{"formula": "K2ZnH4", "sg": "P21/m", "case": "interstitial H", "xc": "the study of a defect (r²SCAN+rVV10, against HSE06's band edges)", "defect's formation energy in mid-gap, under the growth that favours it [eV]": 1.01}
{"formula": "cubic CdEr2S4", "sg": "Fd-3m", "case": "H_i defect", "xc": "the study of a defect (r²SCAN, against HSE06's band edges)", "defect's formation energy in mid-gap, under the growth that favours it [eV]": 0.96}
{"formula": "rhombohedral YNaPo2", "sg": "R-3m", "case": "H_i defect", "xc": "the study of a defect (r²SCAN+rVV10, against HSE06's band edges)", "defect's formation energy in mid-gap, under the growth that favours it [eV]": 1.40}
{"formula": "trigonal SnThI6", "sg": "P-31c", "case": "H_i defect", "xc": "the study of a defect (r²SCAN+rVV10, against HSE06's band edges)", "defect's formation energy in mid-gap, under the growth that favours it [eV]": 1.28}
{"formula": "tetragonal Al2BeSe4", "sg": "I-4", "case": "Mg_Al defect", "xc": "the study of a defect (r²SCAN+rVV10, against HSE06's band edges, with one trapped carrier's self-interaction removed)", "defect's formation energy in mid-gap, under the growth that favours it [eV]": 0.32}
{"formula": "tetragonal La2O2Te", "sg": "I4/mmm", "case": "Va_Te defect", "xc": "the study of a defect (r²SCAN, against HSE06's band edges)", "defect's formation energy in mid-gap, under the growth that favours it [eV]": -0.96}
{"formula": "orthorhombic HfAc2Te5", "sg": "Pnma", "case": "H_i defect", "xc": "the study of a defect (r²SCAN, against HSE06's band edges)", "defect's formation energy in mid-gap, under the growth that favours it [eV]": 1.42, "formation energy of interstitial H⁺ at the valence-band top [eV]": 1.08}
{"formula": "tetragonal Sn2ThO4", "sg": "I4/mmm", "case": "In_Sn defect", "xc": "the study of a defect (r²SCAN+rVV10, against HSE06's band edges)", "defect's formation energy in mid-gap, under the growth that favours it [eV]": 0.60, "peak energy of the emission [eV]": 1.26, "defect's classical barrier to capture [eV]": 0.93}
{"formula": "Ga4AlAs5", "sg": "Cmc21", "case": "Zn on Ga's site", "xc": "the study of a defect (r²SCAN+rVV10, against HSE06's band edges)", "defect's formation energy in mid-gap, under the growth that favours it [eV]": -0.33}
{"formula": "NaAcPo2", "sg": "R-3m", "case": "interstitial H", "xc": "the study of a defect (r²SCAN+rVV10, against HSE06's band edges)", "defect's formation energy in mid-gap, under the growth that favours it [eV]": 1.45}
{"formula": "rhombohedral YNaTe2", "sg": "R-3m", "case": "H_i defect", "xc": "the study of a defect (r²SCAN+rVV10, against HSE06's band edges)", "defect's formation energy in mid-gap, under the growth that favours it [eV]": 1.75}
{"formula": "monoclinic TaRhSr2O6", "sg": "C2/m", "case": "Na_Sr defect", "xc": "the study of a defect (r²SCAN, against HSE06's band edges)", "defect's formation energy in mid-gap, under the growth that favours it [eV]": -0.06}
{"formula": "monoclinic PdLi2F4", "sg": "P21/c", "case": "H_i defect", "xc": "the study of a defect (r²SCAN+rVV10, against HSE06's band edges)", "defect's formation energy in mid-gap, under the growth that favours it [eV]": 2.02}
{"formula": "tetragonal Al2TeSe2", "sg": "I41md", "case": "P_Se defect", "xc": "the study of a defect (r²SCAN+rVV10, against HSE06's band edges)", "defect's formation energy in mid-gap, under the growth that favours it [eV]": 0.61}
{"formula": "CdBrCl", "sg": "I4/m", "case": "interstitial H", "xc": "the study of a defect (r²SCAN+rVV10, against HSE06's band edges)", "defect's formation energy in mid-gap, under the growth that favours it [eV]": 1.26}
{"formula": "orthorhombic SnLuKO4", "sg": "Pnma", "case": "H_i defect", "xc": "the study of a defect (r²SCAN+rVV10, against HSE06's band edges)", "defect's formation energy in mid-gap, under the growth that favours it [eV]": -0.18, "formation energy of interstitial H⁺ at the valence-band top, from H2 gas [eV]": -2.01}